Crystal	System	Theory	Remark	Anharmonic wavenumber (Morse estimate) [cm-1]
hydroxylated (101) face of α-cristobalite SiO₂ with 4.9 OH nm⁻² present as single silanols	band of the O-H stretch of hydrogen-bonded OH bonded to Si (one mode per cell) at the reacting site after the step O-HfCl3* + H2O2 → O-HfCl2(OOH)* + HCl (earlier: HfCl4 binds at O-H and loses Cl as HCl), slab model with a cell area of 1.6 nm²	r²SCAN+rVV10	such values missed their lab check in r2SCAN+rVV10; the product may have lower forms; rough for a hydrogen-bonded group	3328
hydroxyl-covered (0001) face of alpha-Al₂O₃ with 15.3 bridged OH groups/nm²	band of the O-H stretch of hydrogen-bonded OH bonded to two Al (the lower in wavenumber of 2 such; one mode per cell) at the reacting site after the step O-SiMe3* + AlMe3 → O-AlMe2* + SiMe4 (earlier: SiMe3(NMe2) binds at O-H and loses NMe2 as HNMe2), slab model with a cell area of 1.4 nm²	r²SCAN+rVV10	such values missed their lab check in r2SCAN+rVV10; the product may have lower forms; rough for a hydrogen-bonded group	3384